Simulation summary

Formula  Space group  Functional  Formation energy [eV per atom]
LiRh2Sb  F-43m  r2SCAN  -0.27
hexagonal BaGe3  #194  PBEsol  -0.44
cubic Li2InSn  #216  r2SCAN  -0.21
hexagonal Sc2HfN  #194  r2SCAN  -1.00
trigonal KLiZn2As2  #164  r2SCAN  -0.58
Cs2CdO2  I4/mmm  r2SCAN  -1.20
tetragonal ThNbGe  #129  r2SCAN  -0.60
tetragonal YPaPt4  #107  r2SCAN  -1.20
monoclinic PbHg2S3  #5  HSE06+D3  -0.34
trigonal Hg6GeSe  #156  r2SCAN+rVV10  0.03
Nb3B3C  Cmcm  r2SCAN  -0.78
monoclinic Li2ZrF6  #15  r2SCAN  -3.65